First-principles data

[r2SCAN meta-GGA] PdAu2Sb4 in C2/m, #12: interband ε2 at 3 eV = 11, interband ε2 at 5 eV = 5.4
[r2SCAN meta-GGA] Rh3Zn2 in P4/mmm, #123: interband ε2 at 0.5 eV = 134, interband ε2 at 0.75 eV = 90, interband ε2 at 1 eV = 51, interband ε2 at 1.25 eV = 37, interband ε2 at 1.5 eV = 26, interband ε2 at 2 eV = 20
[r2SCAN meta-GGA] NiS in P42/mnm: interband ε2 at 3 eV = 4.8, interband ε2 at 5 eV = 3.9
[r2SCAN meta-GGA] CoGa4Al in I4/mcm: interband ε2 at 0.5 eV = 49, interband ε2 at 0.75 eV = 25, interband ε2 at 1 eV = 29, interband ε2 at 1.25 eV = 28, interband ε2 at 1.5 eV = 35, interband ε2 at 2 eV = 44
[r2SCAN+rVV10] rock-salt neodymium monobismuthide: interband ε2 at 0.5 eV = 4.1, interband ε2 at 0.75 eV = 12, interband ε2 at 1 eV = 17, interband ε2 at 1.25 eV = 14, interband ε2 at 1.5 eV = 13, interband ε2 at 2 eV = 12
[r2SCAN meta-GGA] Nb2PtSi2 in C2/m: interband ε2 at 3 eV = 16, interband ε2 at 5 eV = 11
[r2SCAN+rVV10] InTe2 in Cmcm, #63: interband ε2 at 3 eV = 9.9, interband ε2 at 5 eV = 8.6
[r2SCAN meta-GGA] Ba2AuZn4Ge3 in P-4m2, #115: interband ε2 at 0.5 eV = 41, interband ε2 at 0.75 eV = 27, interband ε2 at 1 eV = 31, interband ε2 at 1.25 eV = 21, interband ε2 at 1.5 eV = 16, interband ε2 at 2 eV = 20